At the ωB97X-D3(BJ) level, gas-phase silyl group transfer between MoOF4 and SiH2Cl2 producing MoO(SiHCl2)F3 and HF shows a r(Mo–Si) for the bond formed in the first product of 2.53 angstrom, a Mayer bond order (MBO) of the newly formed Mo–Si bond in the first product of 0.88, a Hirshfeld charge q(Mo) in the first product of 0.91 e, an interatomic distance R(H-F) of the newly created bond in the second product of 0.93 angstrom and a H–F Mayer bond order in the second product (new bond) of 0.97. According to ωB97X-D3(BJ), the gas-phase silylation MoF5 + SiHCl3 → Mo(SiCl3)F4 + HF has a r(Mo–Si) for the bond formed in the first product of 2.50 angstrom, a Mayer bond order (MBO) of the newly formed Mo–Si bond in the first product of 0.95, a Hirshfeld charge q(Mo) in the first product of 0.84 e, an interatomic distance R(H-F) of the newly created bond in the second product of 0.93 angstrom and a H–F Mayer bond order in the second product (new bond) of 0.97.